Computed values

I incorporated on the Ge sublattice in ordered Ge0.25Si0.75 (P-4m2) (atomically ordered alloy) was studied in r²SCAN with HSE06 band edges (remark: this method missed its lab check), where its transition level above valence band (+1/0) equals 0.80 eV and its transition level below conduction band (+1/0) equals 0.12 eV.
Within dielectric-dependent range-separated hybrid r²SCAN, bismuth atom replacing gallium in a free-standing GaSe monolayer (remark: such values missed their lab check) is found to have a transition level above valence band (0/-1) of 2.97 eV, a transition level below conduction band (0/-1) of 0.77 eV, a transition level relative to the vacuum level (0/-1) of -3.82 eV, a transition level above valence band (-1/-2) of 3.64 eV, a transition level below conduction band (-1/-2) of 0.10 eV and a transition level relative to the vacuum level (-1/-2) of -3.16 eV.
P on Se's site in α-GeSe (Pnma) was studied in r²SCAN+rVV10 with HSE06 band edges + a hydrogenic model with r²SCAN's band mass (remark: this method missed its lab check), where its transition level above valence band (0/-1) equals 0.04 eV and its transition level below conduction band (0/-1) equals 1.31 eV.
An interstitial H atom adjacent to a substitutional Zn atom in diamond cubic Si (Fd-3m) (net magnetization 1 μB (q = 0), 0 μB (q = -1)) was studied in DD-r²SCAN, where its transition level above valence band (0/-1) equals 0.26 eV and its transition level below conduction band (0/-1) equals 0.89 eV.
In on Sn's site in free-standing monolayer SnO was studied in rev-vdW-DF2 (remark: an unsure charge correction; such values missed their lab check), where its transition level above valence band (-1/-2) equals 3.95 eV, its transition level below conduction band (-1/-2) equals -0.90 eV and its transition level relative to the vacuum level (-1/-2) equals -1.63 eV.
Within HSEsol, Be incorporated on the Si sublattice in α-quartz SiO2 (P3221) (ground-state configuration in each charge state) (remark: not checked against measurements) is found to have a transition level above valence band (-1/-2) of 3.44 eV, a pressure coefficient of the transition level's height above the valence band (-1/-2) of -48 meV/GPa and a pressure coefficient of the transition level's depth below the conduction band (-1/-2) of 152 meV/GPa.
Within DD-RSH-CAM, an interstitial Cu atom in rhombohedral YOF (remark: a lower state may be missing; less sure for a partly filled d or f shell; the host's gap may be too wide; this method missed its lab check) is found to have a transition level above valence band (+2/+1) of 3.86 eV, a transition level below conduction band (+2/+1) of 4.67 eV, a transition level above valence band (+1/-1) of 6.99 eV and a transition level below conduction band (+1/-1) of 1.54 eV.
InSe (monolayer, free-standing), defect: V_In was studied in hybrid DFT (HSE06) (remark: such values missed their lab check), where its transition level above valence band (+1/-1) equals 0.90 eV, its transition level below conduction band (+1/-1) equals 1.37 eV and its transition level relative to the vacuum level (+1/-1) equals -5.53 eV.
Within r²SCAN with HSE06 band edges + a hydrogenic model with r²SCAN's band mass, an interstitial Si atom in anatase TiO2 (remark: a lower state may be missing; the host's gap is unsure) is found to have a transition level above valence band (+4/+3) of 3.56 eV, a transition level below conduction band (+4/+3) of 0.07 eV, a transition level above valence band (+3/+2) of 3.59 eV, a transition level below conduction band (+3/+2) of 0.04 eV, a transition level above valence band (+2/+1) of 3.62 eV and a transition level below conduction band (+2/+1) of 0.02 eV.
When ZnSe (F-43m) is measured, the defect level above the valence band is 1.3 eV (for Sb, acceptor). Within G₀W₀@r²SCAN + r²SCAN relaxation energies, Sb incorporated on the Zn sublattice in zinc blende ZnSe (remark: a charge may not be stable; the host's gap may be too narrow; not converged with the cell's size; not checked against measurements) is found to have a transition level above valence band (0/-1) of 2.63 eV.
N on O's site in amorphous InGaZnO4 (cooled at 270 K/ps) (at an O site originally bonded to Zn at 1.93 Å, In at 2.06 Å, In at 2.13 Å) was studied in DFT (r2SCAN) (remark: a learned potential made the glass; not checked against measurements, and a related check on crystals missed; one site in one model; includes a lasting rearrangement of the glass), where its transition level above valence band (+1/-1) equals 1.08 eV.
Within hybrid DFT (HSE06), an interstitial Al atom in ordered Hf0.5Zr0.5O2 (P-1) (atomically ordered alloy) (remark: a lower state may be missing; the host's gap may be too narrow; this method missed its lab check) is found to have a transition level above valence band (+3/+1) of 4.42 eV and a transition level below conduction band (+3/+1) of 1.02 eV.
A substitutional Sn atom in diamond (C) was studied in hybrid DFT (HSE06) (remark: not converged with the cell's size; the host's gap may be too narrow), where its transition level above valence band (+1/0) equals 0.19 eV and its transition level below conduction band (+1/0) equals 5.11 eV.
Within DFT (r2SCAN), O interstitial in amorphous In-Ga-O (In:Ga = 1:1) (at a site where it rests at charge 0 as a peroxide ion, with O bonded to Ga at 1.97 Å, In at 2.23 Å, In at 2.53 Å, and O bonded to Ga at 1.85 Å, In at 2.34 Å) (remark: a learned potential made the glass; not checked against measurements, and a related check on crystals missed; one site in one model) is found to have a transition level above valence band (0/-2) of 0.48 eV.
Within r²SCAN+rVV10, P at the Se position paired with a vacancy of Se across the layer in a free-standing 2H-WSe2 monolayer (remark: such values missed their lab check) is found to have a transition level above valence band (+1/0) of 0.02 eV, a transition level below conduction band (+1/0) of 1.68 eV, a transition level relative to the vacuum level (+1/0) of -5.32 eV, a transition level above valence band (0/-1) of 0.69 eV, a transition level below conduction band (0/-1) of 1.02 eV and a transition level relative to the vacuum level (0/-1) of -4.66 eV.
Within r²SCAN+rVV10 + SOC, Rh on Mo's site in free-standing monolayer 2H-MoS2 (remark: such values missed their lab check) is found to have a transition level above valence band (+2/+1) of -0.40 eV, a transition level below conduction band (+2/+1) of 2.13 eV, a transition level relative to the vacuum level (+2/+1) of -6.52 eV, a transition level above valence band (+1/0) of 0.50 eV, a transition level below conduction band (+1/0) of 1.23 eV and a transition level relative to the vacuum level (+1/0) of -5.63 eV.
Within DD-PBE0 on r²SCAN geometries, interstitial Co in a-SiN:H with 20 at.% H (ensemble mean over amorphous models, lowest-energy site in each) (remark: not checked against measurements; the glass is a bond-switching model; the guest binds to a flaw of the glass in some cells; this method may prefer other sites) is found to have a transition level above valence band (+2/+1) of 2.26 eV.
Within DFT (r2SCAN), C incorporated on the O sublattice in β-Ga2O3 (C2/m) (on O bonded to 4 Ga at 2.01 Å on average, magnetization 1 μB per cell at charge -1 and 0 μB per cell at charge -2, not the lowest-energy form at charge -1) (remark: this method missed its lab check) is found to have a transition level above valence band (-1/-2) of 2.50 eV and a transition level below conduction band (-1/-2) of 0.52 eV.
Within r²SCAN with HSE06 band edges, P incorporated on the Al sublattice in ordered Ga0.125Al0.875N (Cm) (ordered-alloy cell, site 4b, N coordination number 4, mean interatomic distance to these N atoms 1.89 Å) (remark: the host's gap may be too narrow) is found to have a transition level above valence band (+2/0) of 4.01 eV, a transition level below conduction band (+2/0) of 1.22 eV, a transition level above valence band (0/-2) of 4.76 eV and a transition level below conduction band (0/-2) of 0.47 eV.
Re incorporated on the Zr sublattice in m-ZrO2 (net magnetization 1 μB (q = -2), 0 μB (q = -3)) was studied in hybrid DFT (HSE06) (remark: one charge is never the lowest (negative U); the spin is unsure), where its transition level above valence band (-2/-3) equals 4.83 eV and its transition level below conduction band (-2/-3) equals 0.46 eV.
Within DFT (r2SCAN), an extra Cu atom in amorphous HfAl2O5 (mean over cells' lowest sites) (remark: not checked against measurements; a learned potential made the glass) is found to have a transition level above valence band (+2/+1) of 1.46 eV.
Within r²SCAN with HSE06 band edges, Ag incorporated on the Si sublattice in zinc blende SiC (remark: less sure for a partly filled d or f shell) is found to have a transition level above valence band (0/-1) of 1.77 eV and a transition level below conduction band (0/-1) of 0.45 eV.
Within hybrid DFT (HSE06), an interstitial Ar atom in ferroelectric TaLiO3 (R3c) (remark: the carriers may be the host's own; a lower state may be missing; the guest may have taken a host atom's site; the host's gap is unsure; this method missed its lab check) is found to have a transition level above valence band (+2/0) of 1.80 eV and a transition level below conduction band (+2/0) of 3.69 eV.
A vacancy on the Ga sublattice adjacent to B incorporated on the Ga sublattice in wurtzite GaN (P63mc) (net magnetization 1 μB (q = -2), 0 μB (q = -3)) was studied in HISS (remark: this method missed its lab check), where its transition level above valence band (-2/-3) equals 2.74 eV and its transition level below conduction band (-2/-3) equals 1.32 eV.
Within hybrid DFT (HSE06), Mg incorporated on the Cu sublattice in cuprite Cu2O (ground-state configuration in each charge state) (remark: not checked against measurements) is found to have a transition level above valence band (+1/0) of 1.53 eV, a pressure coefficient of the transition level's height above the valence band (+1/0) of 10 meV/GPa and a pressure coefficient of the transition level's depth below the conduction band (+1/0) of 13 meV/GPa.
Sn incorporated on the Pb sublattice in rock salt PbS was studied in DD-RSH-CAM (remark: a charge may not be stable; spin-orbit coupling matters here, and is left out; this method missed its lab check), where its transition level above valence band (+2/0) equals 0.01 eV and its transition level below conduction band (+2/0) equals 0.58 eV.
Within DD-r²SCAN, Mn on Si's site in beta-Si3N4 (P63/m) (in its lowest form at each charge) (remark: not checked against measurements) is found to have a transition level above valence band (0/-1) of 1.87 eV, a pressure coefficient of the transition level's height above the valence band (0/-1) of 22 meV/GPa and a pressure coefficient of the transition level's depth below the conduction band (0/-1) of -8 meV/GPa.
Within hybrid DFT (HSE06), Si incorporated on the W sublattice in 2H-WS2 is found to have a transition level above valence band (0/-1) of 0.36 eV, a transition level below conduction band (0/-1) of 1.23 eV, a transition level above valence band (-1/-2) of 0.85 eV and a transition level below conduction band (-1/-2) of 0.74 eV.
Hf incorporated on the Bi sublattice in BiSbTe3 (P2/m) (atomically ordered alloy) was studied in HSE06 + a hydrogenic model with r²SCAN's band mass (remark: an unsure finite-size correction; spin-orbit coupling matters here, and is left out; less sure for a partly filled d or f shell; this method missed its lab check), where its transition level above valence band (+1/0) equals 0.62 eV and its transition level below conduction band (+1/0) equals 0.00 eV.
B incorporated on the O sublattice in cassiterite (SnO2) was studied in DD-RSH-CAM (remark: the host's gap may be too wide), where its transition level above valence band (+3/+2) equals 4.00 eV and its transition level below conduction band (+3/+2) equals 0.14 eV.
Y incorporated on the Be sublattice in wurtzite BeO was studied in DD-RSH-CAM (remark: the host's gap may be too wide; this method missed its lab check), where its transition level above valence band (0/-1) equals 9.69 eV, its transition level below conduction band (0/-1) equals 1.98 eV, its transition level above valence band (-1/-2) equals 10.02 eV, its transition level below conduction band (-1/-2) equals 1.66 eV, its transition level above valence band (-2/-3) equals 10.28 eV and its transition level below conduction band (-2/-3) equals 1.39 eV.
Interstitial F in B-Ta2O5 (C2/c) was studied in r²SCAN with HSE06 band edges (remark: a lower state may be missing; the guest may have taken a host atom's site; the host's gap is unsure; the carriers probably lie mostly on the host's atoms), where its transition level above valence band (+3/+2) equals 1.21 eV, its transition level below conduction band (+3/+2) equals 3.54 eV, its transition level above valence band (+2/+1) equals 1.45 eV, its transition level below conduction band (+2/+1) equals 3.29 eV, its transition level above valence band (+1/-1) equals 2.01 eV and its transition level below conduction band (+1/-1) equals 2.73 eV.